crystal; case; method; remark; shortest Mg-Mg distance in the cluster [angstrom]; shortest bond length to surface O [angstrom]; cluster net charge from Bader analysis [e]; net spin magnetization of the cluster by Hirshfeld partitioning [Bohr magnetons]; E_adh (vs. isolated cluster at its as-adsorbed geometry, positive if bound) [eV]
a 5-atom Mg cluster on Ru(0001), with a quarter layer of O in hcp hollows (2×2); lowest flat-lying form; r²SCAN+rVV10; the slab's magnetism may be an artefact; 2.92; 1.96; 6.02; 0.0; 10.95